[GGA-PBEsol] orthorhombic CoTiSi (001) surface (Pnma), thickness t = 10.2 Å: theoretical band gap = 0.00 eV
[r2SCAN+SOC] orthorhombic PtSi2C2Sn (010) surface (Imm2), thickness t = 9.7 Å (remark: doubtful: it includes the strain energy of another functional's geometry): surface energy = 1.52 J/m2
[DFT-LDA] rhombohedral ZnSnTe2 (R3m), atomically thin sheet, 2-layer (remark: doubtful): ionization energy = 5.89 eV
[GGA-PBE] orthorhombic SnZnCu (Fmmm): density of states within about 0.2 eV of the Fermi level = 0.293 states/eV per atom
[GGA-PBEsol] cubic SnRbCsCl6 (F-43m): volume = 29.8 Å³/atom
[PET-OMat-S (machine-learned potential)] rhombohedral ZrMnO3 (R3c) (remark: not the ground state): volume = 12.5 Å³/atom
[GGA-PBEsol] orthorhombic Li4C2PN3 (Amm2): mean electron effective mass = 0.71 m_e
[WC] α-caesium chloride (110) surface, thickness t = 17.3 Å (remark: doubtful: it includes the strain energy of another functional's geometry): surface energy = 0.16 J/m2
[GGA-PBEsol] TiSiN2O (Cc), neutral Ti vacancy, 40-atom cell: largest spin moment on one atom = 0.603 μB
[PET-OMat-S (machine-learned potential)] tetragonal InScYN3 (110) surface (I4mm), thickness t = 7.0 Å: surface energy = 0.82 J/m2
[GGA-PBE] cubic Nb2SrBaO6 (Fm-3m), yttrium at the strontium position, substituted fraction x = 1/4: lattice constant a = 8.202 Å, mean distance from the doped site to its 12 nearest neighbours = 2.852 Å, change in volume per atom = 0.323 %
[DFT-LDA] rhombohedral arsenic(III) selenide (R-3m), atomically thin sheet, 2-layer: electron affinity = 5.01 eV
[GGA-PBE] rhombohedral Bi2SnZn (R3m), neutral tin-on-bismuth antisite defect (next to 1 Sn and 3 Zn), supercell size: 28 atoms: mean outward shift of the defect site's first shell of neighbours = -0.083 Å, largest shift of a host atom = 0.085 Å
[r2SCAN meta-GGA] trigonal Hg3Cd3S2Se4 (P3m1), bromine at the selenium position (site 2 of 4), substituted fraction x = 1/12: lattice constant a = 4.320 Å, mean distance from the doped site to its 4 nearest neighbours = 3.011 Å, change in volume per atom = 1.553 %
[SevenNet-l3i5 (machine-learned potential)] rhombohedral CoNaOTe (R3m): volume = 17.1 Å³/atom
[r2SCAN meta-GGA] wurtzite GaN (P63mc), (10-10) surface, 11.0 Å film: ionization energy = 5.87 eV; vs measured: GaN (P63mc): ionisation energy = 7.5 eV (p-type; sum of electron affinity and band gap)